Simulation summary

Na3N (P6/mmm), (11-20) surface, 6.6 Å film
functional: AM05
calculated energy band gap: 0.0 eV

trigonal dititanium carbide (11-20) surface (R-3m, No. 166), 7.6 Å thin film
functional: DFT (PBEsol)
calculated energy band gap: 0.0 eV

orthorhombic YAl2N3 (Cmc21, No. 36)
functional: hybrid DFT (HSE06)
calculated energy band gap: 3.5 eV

hexagonal Mn3Sn (0001) surface (P63/mmc, No. 194), 6.4 Å thin film
functional: DFT (PBEsol)
calculated energy band gap: 0.0 eV